DFT results

m-zirconium oxide, pair made of a N-on-O substitution and a Ge-on-Zr substitution (N_{O}–Ge_{Zr}), charge 0, spin 1/2, on the O site with 3 Zr at a mean 2.09 Å, about C1 symmetry, nucleus: Zr with 6 O at 2.05 to 2.31 Å and 1 N at 2.25 Å, 2.25 Å from the atom with the most spin by PBEsol on HSE06 geometries (remark: this charge is never the stable one; the isotropic part lacks core polarization) -> b(⁹¹Zr) (axial hf coupling, A∥ = a + 2b) 0.60 MHz